DFT results

LDA predicts that the (001) surface of Ba5Sb4 (Cmce) (13.5 Å film) has a calculated smallest direct gap of 0.792 eV.
LDA predicts that the (100) surface of Si3C2Ge (Pmn21) (9.3 Å film) has an electron affinity of 4.82 eV.
PET-OMat-S+D3(BJ) (machine-learned potential) predicts that the point defect Mn_Zn (site 2 of 3) in Cd3 Se2 Te4 Zn3 (#156) (1 in 9) has a substitution energy of 0.55 eV.
HSE06 gives the (112̄0) Co1 La2 Si1 surface (#160) (6.1 Å film) a work function of 2.76 eV.
LDA predicts that the (001) rocksalt AgF surface (7.3 Å film) has a density of states within about 0.2 eV of the Fermi level of 0.297 states/eV per atom.
HSE06 predicts that a neutral Kr interstitial in SrMnTeO6 (P312) (27-atom cell) has a largest shift of a host atom of 0.422 Å.
LDA gives Se substituting for S in MgSc3S (Pm-3m) (25% Se) a density of states within about 0.4 eV of the Fermi level of 0.922 states/eV per atom.
PBEsol gives Hg1 Se4 Te1 Zn4 (#8) a calculated band gap of 0.00 eV.
r2SCAN gives La2TaNbO8 (C2) a formation energy of -3.53 eV per atom.
PBEsol gives the point defect Se_S⁰ in Ag2 P1 Rb1 S2 Se2 (#5) (32-atom cell) (remark: doubtful: the result may have an error that comes from the set-up or the analysis) a mean outward shift of the defect site's first shell of neighbours of 0.068 Å.
PET-OMat-S (machine-learned potential) gives the point defect Lu_Sc in K1 Rb1 S4 Sc2 (#187) (1 in 8) a substitution energy of -0.44 eV.
rev-vdW-DF2 predicts that La4 O1 Sn2 (#139) has a density of states within about 0.2 eV of the Fermi level of 1.206 states/eV per atom.
HSE03 gives the (110) Fe4 Ni5 Pd1 surface (#47) (6.1 Å film) a density of states within about 0.2 eV of the Fermi level of 0.376 states/eV per atom, a spin polarisation near the Fermi level of -31.52 % and a largest spin moment on one atom of 3.344 μB.
r²SCAN+D3(BJ)-ATM gives the (001) surface of Cd2SiO4 (Fddd) (5.9 Å film) (remark: doubtful: it includes the strain energy of another functional's geometry) a surface energy of 1.07 J/m².
HSE06 predicts that the (100) Al1 Cu2 In1 S2 Se2 surface (#5) (11.0 Å film) has an electron affinity of 3.52 eV.
r²SCAN+rVV10 predicts that As substituting for P in CaRuFeP2 (I-4m2) (1 in 10) has a density of states within about 0.4 eV of the Fermi level of 0.395 states/eV per atom.
LDA gives Fe1 Ga1 Sn1 Zr6 (#174) (remark: doubtful: the average over energy may be far from the value at the Fermi level itself, and can even change the other way) a density of states within about 0.4 eV of the Fermi level of 1.070 states/eV per atom.
r2SCAN predicts that the point defect Pt_Cu in Cu2 Ga1 Ti1 (#225) (1 in 16) has a density of states within about 0.4 eV of the Fermi level of 0.378 states/eV per atom.
PBEsol predicts that the (111) Sn1 Zr3 surface (#221) (10.2 Å film) has a density of states within about 0.2 eV of the Fermi level of 1.125 states/eV per atom.
LDA predicts that the (010) surface of Cd4S3Te (Cm) (10.6 Å film) has an ionization potential of 5.89 eV.
PBEsol gives a neutral Bi-on-Y antisite (11-fold site) in Y6CuBi2 (P31m) (27-atom cell) (remark: doubtful: two programs disagree under PBEsol) a density of states within about 0.4 eV of the Fermi level of 1.135 states/eV per atom, a net spin moment of the cell of 0.127 μB and a largest spin moment on one atom of 0.009 μB.
HSE12 gives Co3TlInO8 (Cm) a volume of 10.5 Å³ per atom.
r2SCAN gives the point defect Ag_Pd in Cs2 Pd1 Sb2 (#15) (1 in 6) a calculated widest gap near the Fermi level of 0.716 eV and a calculated gap between filled and empty levels of 0.000 eV.
r2SCAN predicts that the point defect Ca_Pd in cubic PdSe₂ (1 in 8) has a lattice constant a of 6.332 Å, a mean distance from the doped site to its 6 nearest neighbours of 2.902 Å and a change in volume per atom of 4.690 %.